Simulation summary

We ran hybrid DFT (HSE06) on a Si dangling bond (backed by two Si and one Ge) with N in place of the Si near the interface of HfO2/SiO2 on Si0.5Ge0.5(001) strained to Si (0.6 Å into the Si0.5Ge0.5 from interface 1, the upper (001) face of Si0.5Ge0.5 against SiO2) (remark: one site in one model; shallow levels aren't counted) and found that its stable charge with the Fermi level at the VBM of Si0.5Ge0.5 is 0.00 e and its stable charge with the Fermi level at the CBM of Si0.5Ge0.5 is -1 e.